DFT results

According to PBEsol on r2SCAN+rVV10 geometries, perovskite SrZrO3 with 1 Bi for Sr and 1 K for Sr in 8 formula units (lowest arrangement found, stress-free, space group P1, pseudocubic axes a ≤ b ≤ c) (remark: not checked against measurements; functionals give different space groups) has a site-averaged aa component of the Sr Born effective charge tensor of 2.48 e, an average Z*_bb(Sr) of 2.51 e, a ⟨Z*_cc⟩ of Sr of 2.59 e, a site-averaged aa component of the Bi Born effective charge tensor of 4.58 e, an average Z*_bb(Bi) of 4.25 e and a ⟨Z*_cc⟩ of Bi of 4.14 e.